First-principles data

Calculations on BCl3 at 200 °C with PySCF (B3LYP, small basis) yield an oxide-surface transition-state energy of 0.41 eV, a ΔE_rxn on oxide of -0.56 eV, a log₁₀ of the oxide selectivity S_oxide of -2.89 and a log10 of the fractional coverage θ on the less reactive surface of -2.41.
Calculations on SiMe3(NCC(F)(F)F), 100 °C with B3LYP-D3(BJ) yield an oxide-surface transition-state energy of 0.64 eV and a ΔE_rxn on oxide of -0.80 eV.